First-principles data

Ir2RuZr3 (space group #65) by DFT (r2SCAN) => magnitude of the Ir quadrupole coupling constant 114 MHz, highest Ir NQR frequency 57.1 MHz
Al3IrLa3Ge2 (space group #189) by DFT (r2SCAN) => magnitude of the Ir quadrupole coupling constant 16.3 MHz, highest Ir NQR frequency 8.17 MHz